Compound	Case	Method	Remark	Result
initially clean Ru(0001) carrying 15.9 O per square nanometre	one impact of a neutral 25 eV Ar atom, 0° incidence, line of flight 0.79 Å from O located 1.2 Å above the top and 0.77 Å from Ru located at the top, surface temperature 0 K, depths relative to the host's highest atom, below positive	r2SCAN molecular dynamics	one trajectory, not a mean	distance from the projectile to the nearest atom at 1.2 fs 3.32 angstrom; distance from the projectile to the nearest atom at 7.1 fs 2.69 angstrom; distance from the projectile to the nearest atom at 13 fs 2.10 angstrom; distance from the projectile to the nearest atom at 20.3 fs 1.62 angstrom; distance from the projectile to the nearest atom at 31.1 fs 1.91 angstrom; distance from the projectile to the nearest atom at 34.9 fs 1.85 angstrom
reconstructed a-SiO2 surface with F	one impact of a neutral 50 eV Ar atom, incident at 30° from the normal, on a line that passes 1.22 Å from F at the top and 0.88 Å from O 3.1 Å below the top, slab at 0 K, depths below the host's highest atom, negative above it	r2SCAN molecular dynamics	one trajectory, not a mean; a learned potential made the glass	distance from the projectile to the nearest atom at 27.7 fs 2.42 angstrom; distance from the projectile to the nearest atom at 32.4 fs 2.65 angstrom; distance from the projectile to the nearest atom at 49.6 fs 1.65 angstrom; distance from the projectile to the nearest atom at 53.8 fs 1.79 angstrom; distance from the projectile to the nearest atom at 90.7 fs 2.01 angstrom; distance from the projectile to the nearest atom at 127.4 fs 2.12 angstrom
single-layer WS2 nanosheet	one impact of a neutral 25 eV H atom, at normal incidence, trajectory 0.49 Å from the outermost S and 1.42 Å from W lying 1.6 Å below the top, 0 K substrate, depths referenced to the uppermost host atom, positive downward, negative above it	r2SCAN molecular dynamics	the pseudopotentials make the closest collision's repulsion too low; one trajectory, not a mean	distance from the projectile to the nearest atom at 0.1 fs 3.00 angstrom; distance from the projectile to the nearest atom at 1 fs 2.38 angstrom; distance from the projectile to the nearest atom at 2 fs 1.77 angstrom; distance from the projectile to the nearest atom at 2.9 fs 1.18 angstrom; distance from the projectile to the nearest atom at 4.1 fs 0.79 angstrom; distance from the projectile to the nearest atom at 5.2 fs 1.34 angstrom
bare (-111)-oriented monoclinic HfO2 surface	one impact of a neutral 25 eV Ar atom, 30° from the surface normal, b = 1.97 Å from O (1.0 Å below top) and b = 0.48 Å from Hf (1.5 Å below top), T_slab = 0 K, depth below the uppermost host atom, negative above	r2SCAN molecular dynamics	one trajectory, not a mean	distance from the projectile to the nearest atom at 1.2 fs 3.67 angstrom; distance from the projectile to the nearest atom at 7.1 fs 3.31 angstrom; distance from the projectile to the nearest atom at 13 fs 3.05 angstrom; distance from the projectile to the nearest atom at 18.9 fs 2.67 angstrom; distance from the projectile to the nearest atom at 24.9 fs 2.32 angstrom; distance from the projectile to the nearest atom at 30.9 fs 1.98 angstrom
β-Si3N4(0001) carrying 6.0 nm⁻² F and 6.0 nm⁻² NH	one impact of a neutral 50 eV Ar atom, normal incidence, aimed 0.1 Å from the highest Si atom, on a line passing 0.93 Å from an F 1.1 Å above the top and 0.10 Å from an Si 0.1 Å below the top, slab at 0 K, depths below the host's highest atom, negative above it	r2SCAN molecular dynamics	one trajectory, not a mean	distance from the projectile to the nearest atom at 0.8 fs 3.22 angstrom; distance from the projectile to the nearest atom at 5 fs 2.61 angstrom; distance from the projectile to the nearest atom at 9.2 fs 2.02 angstrom; distance from the projectile to the nearest atom at 13.6 fs 1.57 angstrom; distance from the projectile to the nearest atom at 18.7 fs 1.64 angstrom; distance from the projectile to the nearest atom at 25 fs 1.53 angstrom
Mo(110) with 0.5 ML O in threefold hollows, (2×1)	one impact of a neutral 25 eV Kr atom, incident along the normal, on a line that passes 0.97 Å from Mo 0.1 Å below the top and 1.70 Å from Mo at the top, slab at 0 K, depths below the host's highest atom, negative above it	r2SCAN molecular dynamics	one trajectory, not a mean	distance from the projectile to the nearest atom at 54.9 fs 2.01 angstrom; distance from the projectile to the nearest atom at 87.9 fs 2.50 angstrom; distance from the projectile to the nearest atom at 114.9 fs 2.91 angstrom; distance from the projectile to the nearest atom at 141.9 fs 3.23 angstrom; distance from the projectile to the nearest atom at 189.9 fs 3.77 angstrom; distance from the projectile to the nearest atom at 213.9 fs 3.98 angstrom
single-layer MoS2 nanosheet	one impact of a neutral 25 eV F atom, 0° incidence, targeted 0.1 Å from the highest Mo, straight-line path 1.77 Å from one top-layer S atom and 1.80 Å from another, 0 K slab, z positive into the surface from the host's highest atom	r2SCAN molecular dynamics	one trajectory, not a mean	distance from the projectile to the nearest atom at 25.1 fs 1.42 angstrom; distance from the projectile to the nearest atom at 32.8 fs 2.08 angstrom; distance from the projectile to the nearest atom at 39.5 fs 2.35 angstrom; distance from the projectile to the nearest atom at 46.4 fs 2.65 angstrom; distance from the projectile to the nearest atom at 60.6 fs 3.22 angstrom; distance from the projectile to the nearest atom at 68 fs 3.53 angstrom
GaN(0001), with three Cl for every four top Ga atoms	one impact of a neutral 25 eV Kr atom, incident along the normal, on a line that passes 1.42 Å from Cl 1.8 Å above the top and 0.16 Å from Ga 0.1 Å below the top, slab at 0 K, depths below the host's highest atom, negative above it	r2SCAN molecular dynamics	one trajectory, not a mean	distance from the projectile to the nearest atom at 1.3 fs 3.79 angstrom; distance from the projectile to the nearest atom at 9.8 fs 3.20 angstrom; distance from the projectile to the nearest atom at 18.4 fs 2.65 angstrom; distance from the projectile to the nearest atom at 27.1 fs 2.22 angstrom; distance from the projectile to the nearest atom at 38.2 fs 2.16 angstrom; distance from the projectile to the nearest atom at 51.4 fs 2.23 angstrom
Si(100)-(2×1) with Br-saturated dimers (1 Br on each dimer Si)	one impact of a neutral 15 eV Ar atom, incident along the surface normal, impact point 0.1 Å from the centre of the widest gap among the topmost atoms, path 1.90 Å from Si at 1.2 Å below the top and 0.15 Å from Si at 2.5 Å below the top, substrate at 0 K, depths relative to the highest host atom, positive downward	r2SCAN molecular dynamics	one trajectory, not a mean	distance from the projectile to the nearest atom at 781.5 fs 4.24 angstrom
bare W(100)	one impact of a neutral 25 eV He atom, incident along the normal, on a line that passes 1.86 Å from W at the top and 1.91 Å from W at the top, slab at 0 K, depths below the host's highest atom, negative above it	r2SCAN molecular dynamics	one trajectory, not a mean	distance from the projectile to the nearest atom at 0.4 fs 3.51 angstrom; distance from the projectile to the nearest atom at 2.3 fs 2.98 angstrom; distance from the projectile to the nearest atom at 4.1 fs 2.51 angstrom; distance from the projectile to the nearest atom at 6 fs 2.13 angstrom; distance from the projectile to the nearest atom at 8 fs 1.90 angstrom; distance from the projectile to the nearest atom at 10 fs 1.55 angstrom